B2 Si1 Ta1 W4 (I4/mcm) by r2SCAN meta-GGA → volume per atom 12.8 Å³/atom
Ge1 O8 Pt3 (C2/m) by HSE06 hybrid DFT → volume per atom 10.3 Å³/atom
Na2 S2 Y1 (P-3m1) by r2SCAN meta-GGA → volume per atom 26.7 Å³/atom
Mn2HF3 (Cmcm) by r2SCAN+U → volume per atom 12.4 Å³/atom
WTe2 (tungsten(IV) telluride) (P6_3/mmc) by HSE06+D3 → volume per atom 23.0 Å³/atom
La1 P3 S12 Si1 Sn2 Sr1 (P1) by r2SCAN meta-GGA → volume per atom 23.8 Å³/atom
Bi2 Pb1 Se2 Te2 (R-3m) by HSE06+D3 → volume per atom 29.8 Å³/atom
B5 W3 (R32) by r2SCAN meta-GGA → volume per atom 9.3 Å³/atom